Simulation summary

Calculations on a 4H-SiC sample with 10^17 gallium impurity atoms per cubic centimeter, grown at an anion share of 0.8 and a temperature of 1425 °C with HSE06 defect energies in mass action (remark: an upper limit) yield a log10 of the number of compensating elementary charges per cm³ of 12.

Calculations on the H<sub>2</sub>N–Si–O–Si(NH)–Cl dimer under +0.5% strain with VASP (PBE, initial state) yield a Si 2p binding energy shift of the left atom of 0.60 eV and a Si 2p core-level shift of the right atom of 1.02 eV.

With r²SCAN, we obtain for hexagonal Rh<sub>7</sub>B<sub>3</sub> [P6<sub>3</sub>mc, no. 186] a computed E<sub>gap</sub> of 0.00 eV. Experimentally, Rh7B3 (P63mc) has a band gap of 0 eV (metallic, no gap).

With VASP (PBEsol with hybrid band edges), we obtain for a crystal of CuI grown at anion share 0.85 and a temperature of 150 °C, with lithium doping of 10^19 per cm³ a log₁₀ of the valence-band hole concentration in cm⁻³ of 18.58, an acceptor ionization energy E<sub>A</sub> of 0.150 eV, a log10 of the number of compensating elementary charges per cm³ of 15.43, a log10 of the solubility limit in cm⁻³ of 21.03 and a thermodynamic supersaturation of -0.171 eV.

With r²SCAN, we obtain for a (100) slab of tetragonal CuTi<sub>5</sub>Sb<sub>2</sub> [I4/mcm, no. 140] a work function Φ of 4.30 eV.

With r2SCAN+rVV10, we obtain for tetragonal PdK<sub>2</sub>F<sub>4</sub> [P4/mmm, no. 123] (NM calculation) a formation energy of -2.40 eV per atom.

Calculations on Nb2TcRhAs2 [Pmc21] with r²SCAN yield a magnetic moment of 0.00 Bohr magnetons per atom.

With r2SCAN+rVV10, we obtain for a (102) slab of defect chalcopyrite Ga<sub>2</sub>ZnSe<sub>4</sub> an ionisation potential from a semi-local functional of 6.25 eV and a semilocal electron affinity χ = E<sub>vac</sub> − E<sub>C</sub> of 4.19 eV.

Calculations on tetragonal Sn<sub>2</sub>ThO<sub>4</sub> [I4/mmm, no. 139] with r²SCAN yield an ion-clamped dielectric constant (r²SCAN) of 6.30.

With PBE, we obtain for cubic Pt<sub>3</sub>Si [Pm-3m, no. 221] a formation energy of -0.32 eV per atom. When Pt3Si (phase not stated) is measured, the formation enthalpy is -211 kJ/mol (298 K).

With r²SCAN, we obtain for SrScSn [I4/mmm] a magnetic moment of 0.00 Bohr magnetons per atom.

Calculations on a neutral O vacancy defect in tetragonal Al<sub>3</sub>BAs<sub>4</sub>O<sub>16</sub> [I-4, no. 82] (O-rich regime) with r²SCAN yield an E<sub>form</sub> of 2.93 eV.